DFT results

compound & symmetry & method & formation energy [eV atom⁻¹] & experiment \\
\hline
manganese tungstate & No. 13 & DFT-HSE06 & -2.16 & formation enthalpy -1306 kJ/mol (298 K) \\
Bi$_{3}$Te$_{4}$ & R$\bar{3}$m & r²SCAN+rVV10 & -0.19 & - \\
In2(CO3)3 & R32 & DFT-r2SCAN & -1.51 & - \\
Rb2TiO3 & P-1 & DFT-r2SCAN & -2.56 & - \\